Simulation summary

formula & space group & system & method & remark & result \\
\hline
baddeleyite-type hafnia & - & H-H pair (H_i–H_i), charge -1, spin 1/2, about Ci symmetry, nucleus: H with 1 H at 0.84 Å and 2 Hf at 2.05 to 2.48 Å, part of the defect and with the most spin, mean of 2 alike & r2SCAN on HSE06 geometries & this charge is never the stable one & isotropic ¹H hyperfine coupling a 142 MHz; axial ¹H hyperfine coupling b (A∥ = a + 2b) 14.2 MHz; net spin on the atom (in its Voronoi cell) 0.201 electrons \\
sinoite (disilicon dinitride oxide) & - & interstitial H atom, charge 0, spin 1/2, about Cs symmetry, nucleus: H with 2 O at 2.34 to 2.44 Å and 2 N at 2.55 Å, part of the defect and with the most spin & HSE & this charge is never the stable one & isotropic ¹H hyperfine coupling a 1421 MHz; axial ¹H hyperfine coupling b (A∥ = a + 2b) -1.10 MHz; net spin on the atom (in its Voronoi cell) 0.857 electrons; net s spin on the atom (in its PAW sphere) 0.380 electrons \\
alpha-quartz silica & No. 154 & H-vacancy pair (H_i–V_Si), charge +1, spin 1, about C1 symmetry, nucleus: H with 1 O at 0.96 Å, part of the defect, 2.85 Å from the atom with the most spin & r2SCAN on HSE06 geometries & - & isotropic ¹H hyperfine coupling a -0.14 MHz; axial ¹H hyperfine coupling b (A∥ = a + 2b) 3.83 MHz; net spin on the atom (in its Voronoi cell) 0.004 electrons \\
4H-SiC & P63mc & Mg on Si's site next to interstitial H, 4H polytype, charge +1, spin 1, on the quasi-cubic site of Si, about Cs symmetry, nucleus: H with 1 C at 1.09 Å, part of the defect, 4.47 Å from the atom with the most spin & PBEsol on HSE06 geometries & - & isotropic ¹H hyperfine coupling a -1.25 MHz; axial ¹H hyperfine coupling b (A∥ = a + 2b) 0.67 MHz; net spin on the atom (in its Voronoi cell) 0.001 electrons \\
alpha-aluminum oxide & No. 167 & H-C pair (H_i–C_Al), charge -1, spin 1/2, about C1 symmetry, nucleus: H with 1 C at 1.05 Å, part of the defect, 1.05 Å from the atom with the most spin & HSE & this charge is never the stable one & isotropic ¹H hyperfine coupling a -21.6 MHz; axial ¹H hyperfine coupling b (A∥ = a + 2b) 20.6 MHz; net spin on the atom (in its Voronoi cell) 0.027 electrons; net s spin on the atom (in its PAW sphere) -0.005 electrons; net p spin on the atom (in its PAW sphere) 0.004 electrons \\